First-principles data

When LuSBr (Pmmn) is calculated with r2SCAN+rVV10, the crystallographic density Dx is 5.77 g/cm3, the energy relative to competing phases is -16 meV per atom and the energy of cohesion is 5.28 eV atom⁻¹. In the lab, it shows a density of 5.67 g/cm³ (FeOCl type, X-ray density).